a bilayer of WSiGeN4 (N-Ge-N-W-N-Si-N from the bottom) on WSi2N4 in AbBcBbA BcCaCcB stacking, sites lettered from the bottom, anions in capitals, strained to a common lattice / rev-vdW-DF2 (remark: not checked against measurements) / valence band maximum with respect to the top-surface vacuum level -4.589 eV / vacuum-aligned CBM (top-side vacuum reference) -3.409 eV
α-In2Se3-type AlInS3 QL, atomic order S-Al-S-In-S (bottom first), relaxed from a polar start, tetrahedral metal below and octahedral metal above / HSE06 on r²SCAN+rVV10 geometries (remark: not checked against measurements; another form is lower than the polar one) / absolute Γ-point VBM position (referenced to the vacuum above) -7.538 eV / energy of the conduction band bottom at M with the top-side vacuum level set to zero -5.024 eV
bilayer of GaSe-type GaInSe2 (Se-In-Ga-Se from the bottom) on SnSe2 in AbC AbbA stacking, sites labeled bottom to top, uppercase for anions and lowercase for cations, strained to the same lattice parameter / rev-vdW-DF2 (remark: not checked against measurements) / valence band maximum with respect to the top-surface vacuum level -5.786 eV / vacuum-aligned CBM (top-side vacuum reference) -5.192 eV